* bare Cu(111), dimethylbis(methylcyclopentadienyl)hafnium adsorbed on a full inhibitor layer of aniline (bound by aniline → C6H6N* + ½ H2; 5.4 per nm²), 1.48 nm² cell, gas at 10 Pa: transition-state theory on r2SCAN+rVV10 (remark: not checked against measurements; with estimated vibrations) log10 of the equilibrium site occupancy (fraction of sites) by the intact molecule at 250 °C, neglecting reactions -10.4
* W (110), bare, Mo(CO)6 adsorbed on a full inhibitor layer of (dimethylamino)dimethyl(octyl)silane (bound by SiMe2(nOct)(NMe2) → SiC11H26N* + CH3*; 1.3 per nm²), less one molecule per cell,, 1.48 nm² cell, gas at 10 Pa: transition-state theory on rev-vdW-DF2//r2SCAN+rVV10 (remark: not checked against measurements; with estimated vibrations) log10 of the equilibrium site occupancy (fraction of sites) by the intact molecule at 250 °C, neglecting reactions -10.5
* clean TiN(100), bis(acetylacetonato)dicarbonylruthenium adsorbed on a full inhibitor layer of butanethiol (bound by BuSH → C4H9S* + ½ H2; 5.6 per nm²), less one molecule per cell,, 1.78 nm² cell, gas at 10 Pa: transition-state theory on r2SCAN+rVV10 (remark: not checked against measurements; its electronic state is in doubt; the reference layer relaxed to a lower form; with estimated vibrations) log10 of the equilibrium site occupancy (fraction of sites) by the intact molecule at 250 °C, neglecting reactions -10.0
* amorphous SiO2 with 4.1 OH per nm², tris(methylcyclopentadienyl)yttrium adsorbed, 1.45 nm² cell, gas at 10 Pa: transition-state theory on ωB97M-V//r2SCAN+rVV10 (remark: not checked against measurements; one patch of a glass that a learned potential made; the slab has a lower form) log10 of the equilibrium site occupancy (fraction of sites) by the intact molecule at 250 °C, neglecting reactions -1.7
* amorphous HfO2 with 6.7 × 10¹⁴ F atoms/cm², bis(ethylcyclopentadienyl)ruthenium adsorbed on a full inhibitor layer of aniline (bound by aniline → aniline*; 3.3 per nm²), less one molecule per cell,, 1.19 nm² cell, gas at 10 Pa: transition-state theory on rev-vdW-DF2//r2SCAN+rVV10 (remark: not checked against measurements; one patch of a glass that a learned potential made; the slab has a lower form; with estimated vibrations) log10 of the equilibrium site occupancy (fraction of sites) by the intact molecule at 250 °C, neglecting reactions -5.8
* clean CoSi2(111) terminated by a Si-Co-Si trilayer, HfCl4 adsorbed on a full inhibitor layer of aniline (bound by aniline → C6H6N* + H*; 3.6 per nm²), less one molecule per cell,, 1.10 nm² cell, gas at 10 Pa: transition-state theory on optB88-vdW//r2SCAN+rVV10 (remark: not checked against measurements; with estimated vibrations) log10 of the equilibrium site occupancy (fraction of sites) by the intact molecule at 250 °C, neglecting reactions -2.5
* amorphous TiO2 with 4.1 OH per nm², TiCl4 adsorbed on a full inhibitor layer of acetylacetone (enol) (bound by Hacac + OH* → C5H7O2* + H2O; 2.0 per nm²), less one molecule per cell,, 1.46 nm² cell, gas at 10 Pa: transition-state theory on r2SCAN+rVV10 (remark: not checked against measurements; a better pose may have been missed; one patch of a glass that a learned potential made; with estimated vibrations) log10 of the equilibrium site occupancy (fraction of sites) by the intact molecule at 250 °C, neglecting reactions -3.8
* β-Si3N4(0001) with 6.0 OH and 6.0 NH per nm², carrying the product of O-H* + Ru(EtCp)(dmpd) → O-Ru(EtCp)* + Hdmpd, H2 adsorbed, 1.50 nm² cell, gas at 10 Pa: transition-state theory on optB88-vdW//r2SCAN+rVV10 (remark: not checked against measurements; includes a rearrangement of the surface; the reference surface relaxed to a lower form; the slab has a lower form) log10 of the equilibrium site occupancy (fraction of sites) by the intact molecule at 250 °C, neglecting reactions -5.8
* Mo (110), bare, MoF6 adsorbed on a full inhibitor layer of ethanol (bound by EtOH → C2H5O* + ½ H2; 5.9 per nm²), less one molecule per cell,, 1.54 nm² cell, gas at 10 Pa: transition-state theory on r2SCAN+rVV10 (remark: not checked against measurements; the inhibitors move aside, over an unknown barrier; the reference layer relaxed to a lower form; with estimated vibrations) log10 of the equilibrium site occupancy (fraction of sites) by the intact molecule at 400 °C, neglecting reactions 0.0
* Ru (0001), bare, tris(acetylacetonato)ruthenium adsorbed on a full inhibitor layer of butanethiol (bound by BuSH → C4H9S* + ½ H2; 5.7 per nm²), less one molecule per cell,, 1.57 nm² cell, gas at 10 Pa: transition-state theory on rev-vdW-DF2//r2SCAN+rVV10 (remark: not checked against measurements; with estimated vibrations) log10 of the equilibrium site occupancy (fraction of sites) by the intact molecule at 250 °C, neglecting reactions -8.8
* a-Al2O3 slab with 7.2 surface OH per nm², WOCl4 adsorbed on a full inhibitor layer of (dimethylamino)trimethylsilane (bound by SiMe3(NMe2) + H* → SiC3H9* + C2H7N; 2.7 per nm²), less one molecule per cell,, 1.11 nm² cell, gas at 10 Pa: transition-state theory on HSE06-D3(BJ)//r2SCAN+rVV10 (remark: not checked against measurements; one patch of a glass that a learned potential made; the adsorbed precursor has a lower state, perhaps behind a barrier; the slab has a lower form; with estimated vibrations) log10 of the equilibrium site occupancy (fraction of sites) by the intact molecule at 400 °C, neglecting reactions -2.3
* hydroxylated (0001) surface of wurtzite ZnO with 5.6 bridging OH groups per nm², MoF6 adsorbed, 1.08 nm² cell, gas at 10 Pa: transition-state theory on ωB97M-V//r2SCAN+rVV10 (remark: not checked against measurements; includes a rearrangement of the surface; the polar slab has an unscreened field) log10 of the equilibrium site occupancy (fraction of sites) by the intact molecule at 250 °C, neglecting reactions 0.0
* bare TaN(100) (cubic, distorted), tetraisopropoxohafnium adsorbed, 1.54 nm² cell, gas at 10 Pa: transition-state theory on optB88-vdW//r2SCAN+rVV10 (remark: not checked against measurements; a structure isn't fully relaxed; its electronic state is in doubt; the ideal slab's distortion is peculiar to this cell) log10 of the equilibrium site occupancy (fraction of sites) by the intact molecule at 250 °C, neglecting reactions 0.0
* 4H-SiC(0001), with one H on each top Si atom, tetrakis(tert-butoxo)hafnium adsorbed, 1.56 nm² cell, gas at 10 Pa: transition-state theory on ωB97M-V//r2SCAN+rVV10 (remark: not checked against measurements; on the hexagonally stacked one of this polytype's two terraces) log10 of the equilibrium site occupancy (fraction of sites) by the intact molecule at 250 °C, neglecting reactions -7.3
* Si(100)(2×1) saturated with one NH2/H pair per dimer (all NH2 on one side of the row), HfCl4 adsorbed on a full inhibitor layer of butanethiol (bound by BuSH + NH2* → C4H9S* + NH3; 3.4 per nm²), 1.18 nm² cell, gas at 10 Pa: transition-state theory on ωB97M-V//r2SCAN+rVV10 (remark: not checked against measurements; with estimated vibrations) log10 of the equilibrium site occupancy (fraction of sites) by the intact molecule at 250 °C, neglecting reactions -3.9
* bare WC(0001), W-terminated, MoO2Cl2 adsorbed, 0.88 nm² cell, gas at 10 Pa: transition-state theory on r2SCAN+rVV10 (remark: not checked against measurements; a bond of the adsorbed molecule is much longer than in the gas; a lower, reacted state exists; a structure isn't fully relaxed) log10 of the equilibrium site occupancy (fraction of sites) by the intact molecule at 250 °C, neglecting reactions 0.0